Computed values

cubic Au(100)/tetragonal AcOBr(001) interface / r2SCAN+rVV10 / shortest interfacial contact distance 3.04 Å / interface dipole barrier 0.794 eV
hexagonal Pd2Si(0001)/trigonal BaMg2As2(0001) interface / r2SCAN+rVV10 / shortest interfacial contact distance 2.48 Å / interface dipole barrier 1.33 eV
cubic Co(110)/hexagonal MoTe2(0001) interface / r2SCAN+rVV10 / shortest interfacial contact distance 2.45 Å / interface dipole barrier 0.249 eV
cubic LaSn3(110)/rhombohedral BaTiO3(11-20) interface / r2SCAN+rVV10 / shortest interfacial contact distance 2.32 Å / interface dipole barrier -0.226 eV